Fm-3m Al(111)/P3₁21 AlPO₄(0001) contact by r²SCAN+rVV10 with HSE06 band edges (remark: this method failed a lab check: a barrier's change between two metals on one substrate) -> electron barrier 3.28 eV, hole barrier 4.56 eV
I4/mmm In(101) on Pm-3m ThRh₃(111) by r²SCAN+rVV10 -> work of separation 2.87 J/m², shortest distance across 2.70 Å, contact potential 0.0401 eV
WZr/Al₂O₃ interface by r2SCAN (remark: a learned potential made the glass) -> work function of the parted electrode 3.32 eV, unrelaxed work of separation 3.36 J/m²
P4/mmm TiAlN₂(001) [rock salt (100)] on Cmce Ba₅Sb₄(100) by r²SCAN+rVV10 -> shortest distance across 2.82 Å, interface dipole -2.36 eV
P6₃/mmc Pr(0001) on P3₂21 CaIr₂P₂(0001) by r²SCAN+rVV10 (remark: this method failed a lab check: work of separation) -> work of separation 2.87 J/m²
Pm-3m MgPd(100) on P-6m2 WC(10-10) by r²SCAN+rVV10 -> work of separation 3.38 J/m², shortest distance across 2.04 Å, contact potential -1.02 eV
P4/nmm NdOCl(001) on Fd-3m Si(100), coincidence cell 4 by r²SCAN+rVV10 -> work of separation 0.312 J/m², shortest distance across 2.50 Å, interface dipole -0.301 eV
P63/mmc Hf(0001) on C2/m BaBiO3(20-1) by r²SCAN+rVV10 -> shortest distance across 1.96 Å, interface dipole 2.27 eV